Calculated properties

Na4InBr5, thin (100)-oriented layer, about 14 Å thick ({310} on the underlying cubic axes), with K for the outermost Na by HSE06 → electron affinity χ 1.15 eV
La2CoSi (#160), (11-20) surface plane, 8.1 Å film by r²SCAN → mean nearest-neighbour (NN) spacing 2.523 Å, slab thickness d between the centres of the outermost atoms 6.428 Å, min. internuclear distance 2.321 Å